We ran r2SCAN on r2SCAN+rVV10 geometries on a surface Ru atom (bonded to H and 9 Ru, and to C of the adsorbate; level with the adsorbate-free surface's top heavy atom) beside intact adsorbed MeCHO on bare Ru(0001) (coverage 0.99 per nm²) (remark: at best metastable, as a reacted form is lower) and found that its initial-state Bader charge of Ru (no core hole) is 0.03 e and its Bader charge on core-ionised Ru, counting the hole's positive charge is -0.25 e.

We ran r2SCAN+rVV10 on one Ru atom on substrate-free monolayer 1H-MoS2 with a Mo-centred vacancy including three of its first-shell S atoms (cut from the top face) (adsorbed state for incidence from below) and found that its Bader charge of Ru is 0.19 e, its Ru magnetic moment (Hirshfeld) is 0.17 μ_B, its total spin moment of the cell is 0 μ_B, its r_min(Ru–S) is 2.20 Å and its r_min(Ru–Mo) is 2.56 Å.

We ran r2SCAN on an added Ru atom in a-HfAl2O5 (net charge +2, mean of the cells) (remark: a learned potential made the glass) and found that its Bader net charge qB of Ru at the initial site of the migration path is 1.06 e, its M_tot (initial state of migration) is 0 μ_B, its distance from Ru to its nearest atom at the start of migration is 2.06 Å and its E_strain(IS) of the amorphous host, migration is 2.96 eV.

We ran r2SCAN on r2SCAN+rVV10 geometries on a surface Ru atom (bonded to 6 Al and 4 Ru, and to Cl of the adsorbate; level with the adsorbate-free surface's top heavy atom; one of 3 alike) beside reacted MoOCl4 (split into Cl3MoO (on Al and Ru) and Cl (on Al and Ru)) on bare RuAl(110) (coverage 1.00 per nm²) (remark: other products may be lower) and found that its initial-state Bader charge of Ru (no core hole) is -1.55 e, its Bader charge on core-ionised Ru, counting the hole's positive charge is -1.42 e and its highest minus lowest initial-state Ru 3d5/2 core-level shift (CLS) among like atoms is 0.07 eV.

We ran r2SCAN on a ruthenium-on-carbon substitution in tungsten monocarbide (P-6m2, no. 187) and found that its Bader charge on Ru is -0.72 e, its atomic magnetic moment of ruthenium is 0.0 μ_B, its relaxation volume ΔV_rel is 14.6 Å^3, its shortest ruthenium-carbon distance is 2.20 Å and its shortest ruthenium-tungsten distance is 2.30 Å.

We ran r2SCAN on an added Ru atom in a-ZrO2 (net charge +2, mean of the cells) (remark: a learned potential made the glass) and found that its Bader net charge qB of Ru at the initial site of the migration path is 1.12 e, its M_tot (initial state of migration) is 0.7 μ_B, its distance from Ru to its nearest atom at the start of migration is 2.04 Å and its E_strain(IS) of the amorphous host, migration is 2.40 eV.

We ran r2SCAN on an extra Ru atom in amorphous TaC (relaxed from the largest voids, mean over sites) (remark: a learned potential made the glass) and found that its QB(Ru), relaxed site is -0.07 e, its Bader volume of Ru at its equilibrium site is 16.0 Å^3, its local magnetic moment of Ru in the relaxed position is 0.0 μ_B and its nearest-neighbour distance from Ru at its equilibrium position is 2.08 Å.

We ran r2SCAN on a ruthenium-on-niobium substitution in niobium(IV) carbide (Fm-3m, no. 225) and found that its Bader charge on Ru is 0.72 e, its atomic magnetic moment of ruthenium is 0.0 μ_B, its relaxation volume ΔV_rel is -2.3 Å^3 and its shortest ruthenium-carbon distance is 2.19 Å.

When substitutional ruthenium in iridium (Fm-3m, no. 225) is calculated with r2SCAN, the Bader charge on Ru is 0.38 e, the atomic magnetic moment of ruthenium is 0.0 μ_B, the relaxation volume ΔV_rel is -0.7 Å^3 and the shortest ruthenium-iridium distance is 2.71 Å.

When an interstitial Ru atom in amorphous SiOC with 9% C and no H (net charge 0, mean of the cells) is calculated with r2SCAN (remark: the glass is a bond-switching model), the Bader net charge qB of Ru at the initial site of the migration path is -0.15 e, the M_tot (initial state of migration) is 0 μ_B, the distance from Ru to its nearest atom at the start of migration is 2.05 Å and the E_strain(IS) of the amorphous host, migration is 4.78 eV.

We ran r2SCAN on Ru migration by the vacancy mechanism in Ta2N (P-31m) (on Ta's site, paired with a vacancy of Ta) and found that its ruthenium Bader net charge in the minimum-energy state is -0.23 e, its local magnetic moment on Ru in the most stable configuration is 0.0 μ_B, its relaxation volume in the lowest-energy state is -6.6 Å^3 and its d_min(Ru-N) in the lowest-energy configuration is 2.08 Å.

When an added Ru atom in a-Ta50C25N25 (relaxed from the largest voids, site-averaged) is calculated with r2SCAN (remark: a learned potential made the glass), the Ru Bader charge in the transition state for the lowest-barrier migration hop is -0.34 e, the volume assigned to ruthenium by Bader partitioning at the transition state of the lowest-activation-energy hop is 16.5 Å^3, the magnetic moment of Ru at the saddle point of the lowest-barrier hop is 0.0 μ_B and the nearest-neighbor distance of Ru at the saddle point of the lowest-barrier hop is 2.10 Å.

When an excess Ru atom dissolved in fluorosilicate glass (SiOF) at 7% F (net charge 0, mean of the cells) is calculated with r2SCAN (remark: the glass is a bond-switching model), the Bader net charge qB of Ru at the initial site of the migration path is 0.21 e, the M_tot (initial state of migration) is 2 μ_B, the distance from Ru to its nearest atom at the start of migration is 1.93 Å and the E_strain(IS) of the amorphous host, migration is 5.91 eV.

When an extra Ru atom in amorphous AlN (charge 0, mean over cells) is calculated with r2SCAN (remark: a learned potential made the glass; charge or spin leaves the guest in some cells), the Bader net charge qB of Ru at the top of the migration barrier is -0.31 e, the transition-state total magnetic moment for migration is 1.3 μ_B, the distance between Ru and the closest neighboring atom in the activated state of migration is 2.12 Å and the strain energy of the glass at the transition state of migration is 2.97 eV.

We ran r2SCAN on an extra Ru atom in amorphous Ni55W45 (relaxed from the largest voids, mean over sites) (remark: a learned potential made the glass) and found that its QB(Ru), relaxed site is -0.47 e, its Bader volume of Ru at its equilibrium site is 15.6 Å^3, its local magnetic moment of Ru in the relaxed position is 0.0 μ_B and its nearest-neighbour distance from Ru at its equilibrium position is 2.49 Å.

When substitutional ruthenium in osmium (P63/mmc, no. 194) is calculated with r2SCAN, the Bader charge on Ru is 0.11 e, the atomic magnetic moment of ruthenium is 0.0 μ_B, the relaxation volume ΔV_rel is -0.5 Å^3 and the shortest ruthenium-osmium distance is 2.67 Å.

We ran r2SCAN on an added Ru atom in a-Hf2Si2O5N2 (net charge +4, mean of per-cell minimum-energy sites) (remark: a learned potential made the glass) and found that its Bader charge of Ru is 1.52 e and its total spin moment of the cell is 1 μ_B.

We ran r2SCAN on r2SCAN+rVV10 geometries on a Ru atom (bonded to 10 C) of gaseous (2,4-dimethylpentadienyl)(ethylcyclopentadienyl)ruthenium (Ru(EtCp)(dmpd)) (molecule in vacuo) and found that its initial-state Bader charge of Ru (no core hole) is 0.66 e and its Bader charge on core-ionised Ru, counting the hole's positive charge is 0.38 e.

We ran r2SCAN on Ru interstitial in hydrogenated amorphous silicon nitride (a-SiN:H, 20 at.% H) (net charge +4, mean of per-cell minimum-energy sites) (remark: the glass is a bond-switching model; charge or spin leaves the guest in some cells; an electronic state is unsure) and found that its Bader charge of Ru is 0.97 e and its total spin moment of the cell is 0 μ_B.

We ran r2SCAN on an added Ru atom in a-Nb2O5 (net charge +2, mean of per-cell minimum-energy sites) (remark: a learned potential made the glass; an electronic state is unsure) and found that its Bader charge of Ru is 1.33 e and its total spin moment of the cell is 0 μ_B.

When single Ru atom on freestanding 1H-MoSe2 monolayer with one Se vacancy in the top Se layer (adsorbed state for incidence from below) is calculated with r2SCAN+rVV10, the Bader charge of Ru is 0.24 e, the Ru magnetic moment (Hirshfeld) is 1.35 μ_B, the total spin moment of the cell is 2 μ_B, the r_min(Ru–Se) is 2.35 Å and the r_min(Ru–Mo) is 2.69 Å.

We ran r2SCAN+rVV10 on one Ru atom on free-standing graphene with a six-atom hole (one ring) (where it lands) and found that its Bader charge of Ru is 0.81 e and its r_min(Ru–C) is 1.96 Å.

We ran r2SCAN on substitutional ruthenium in molybdenum (Im-3m, no. 229) and found that its Bader charge on Ru is -0.86 e, its atomic magnetic moment of ruthenium is 0.0 μ_B, its relaxation volume ΔV_rel is -1.9 Å^3 and its shortest ruthenium-molybdenum distance is 2.74 Å.

When an isolated Ru atom dissolved in borosilicate glass (B/Si = 4/15) (net charge -1, mean of per-cell minimum-energy sites) is calculated with r2SCAN (remark: the glass is a bond-switching model), the Bader charge of Ru is 0.01 e and the total spin moment of the cell is 1 μ_B.